According to ωB97M-V//ωB97X-D3(BJ), the reactant complex of the gas-phase abstraction Ti(N(CH3)2)2Cl2 + SiH3 → Ti(N(CH3)2)2Cl + SiH3Cl (doublet) (remark: not checked against measurements) has an enthalpy at 298 K relative to the separated reactants of -13.1 kJ/mol.

At the PW6B95-D3(BJ)//ωB97X-D3(BJ) level, the reactant complex of the gas-phase protolysis RhCl(PF3)2 + HN(CH3)2 → Rh(N(CH3)2)(PF3)2 + HCl (singlet) (remark: not checked against measurements) shows an enthalpy at 298 K relative to the separated reactants of -160.0 kJ/mol.

According to PBE0-D3(BJ)//ωB97X-D3(BJ), the post-reaction adduct of the vapor-phase protonolysis ReF6 + CH3CH(CH3)OH → Re(CH3CH(CH3)O)F5 + HF (spin doublet) (remark: not checked against measurements; strong spin-orbit coupling is left out) has an enthalpy at 298 K relative to the separated reactants of -87.4 kJ/mol.

At the ωB97M-V//ωB97X-D3(BJ) level, the product complex of the gas-phase ligand exchange TiHF3 + AlH3 → TiH2F2 + AlH2F (singlet) (remark: not checked against measurements) shows an enthalpy at 298 K relative to the separated reactants of -110.4 kJ/mol.